Calculated properties

Calculations on Sc4Ni3Al16 (P4/mmm, tetragonal) with DFT (r2SCAN) yield a density of states at the Fermi level of 0.23 per eV per atom. Calculations on Zr2Ni2Ge (C2/c, monoclinic) with DFT (r2SCAN) yield a reflectance at 450 nm of 46 %, a reflectance at 550 nm of 49 %, a reflectance at 633 nm of 55 % and a reflectance at 650 nm of 56 %. Calculations on YNi2Al10 (Cmcm) with DFT (r2SCAN) yield a ħω_p (intraband, unscreened) of 3.89 eV, a lowest bare plasma energy over all polarisations of 3.03 eV, a lowest bulk plasmon energy of 16.18 eV, a LSPR quality factor −ε′/ε″ (λ = 633 nm) of 0.37, an absorptance averaged over the solar spectrum in the opaque limit of 29 % and a daylight transmission at 10 nm thickness of 14 %. With DFT (r2SCAN), we obtain for Zr3Co2Ru (P4/mmm, tetragonal) an ωp of 4.12 eV, a Fermi-surface rms average of vF of 5.02 ×10⁵ m/s, a ρλ of 15.7 ×10⁻¹⁶ Ω m², a minimum plasma frequency of 3.72 eV, a maximum plasma energy ħω_p of 4.31 eV and a figure of merit ρλ along the optimal transport axis of 14.5 ×10⁻¹⁶ Ω m². With DFT (r2SCAN), we obtain for BaIr2Zn2B (P4/mmm, tetragonal) an ωp of 3.77 eV, a Fermi-surface rms average of vF of 5.44 ×10⁵ m/s, a ρλ of 19.5 ×10⁻¹⁶ Ω m², a minimum plasma frequency of 3.75 eV, a maximum plasma energy ħω_p of 3.81 eV and a figure of merit ρλ along the optimal transport axis of 18.4 ×10⁻¹⁶ Ω m². Calculations on C12H16Br2O2 (P-1) with r2SCAN+rVV10 shifted to the HSE06 gap yield a static index of refraction (electronic only) of 1.73, a high-frequency dielectric constant of 3.01, a real part of the complex refractive index at 589 nm of 1.77, a long-wavelength refractive-index anisotropy of 0.293, an optical birefringence at 589 nm of 0.329 and an Abbe number of 29. With r2SCAN+rVV10, we obtain for Sr3NbAs3O (Pnma) an atomic volume of 28 Å³ per atom. With DFT (r2SCAN), we obtain for RbK2NpO5 (Immm, orthorhombic) an atomic volume of 19 Å³ per atom. Calculations on CoCuSn4 (P4/mmm) with DFT (r2SCAN) yield a Co 3d orbital occupancy per atom of 8.0, an occupied Co 3d band centre relative to EF of -1.72 eV, a Cu 3d orbital occupancy per atom of 9.7, an occupied Cu 3d band centre relative to EF of -3.83 eV, a Sn 5s orbital occupancy per atom of 1.5 and an occupied Sn 5s band centre relative to EF of -7.57 eV. With DFT (r2SCAN), we obtain for LaYRh2Ga2 (P-3m1, trigonal) (remark: metallic, and in good metals electrons carry most of the heat) a bulk modulus divided by modulus of rigidity of 6.01, a longitudinal sound velocity vL of 3.97 km s⁻¹, a vt of 1.47 km s⁻¹, an average sound velocity of 1.66 km s⁻¹, a TD of 180 K and a minimum lattice thermal conductivity of 0.51 W/m-K. Calculations on CuZrTe2 (P21/m, monoclinic) with r2SCAN+rVV10 yield a Cu 3d orbital occupancy per atom of 9.8, an occupied Cu 3d band centre relative to EF of -3.11 eV, a Zr 4d orbital occupancy per atom of 3.1, an occupied Zr 4d band centre relative to EF of -2.51 eV, a Te 5s orbital occupancy per atom of 1.8 and an occupied Te 5s band centre relative to EF of -11.89 eV. Calculations on LaCo2Al9 (P6/mmm, hexagonal) with DFT (r2SCAN) yield a nearest-neighbour bond length d(Co–Al) of 2.25 angstrom and a nearest-neighbour bond length d(La–Al) of 3.48 angstrom.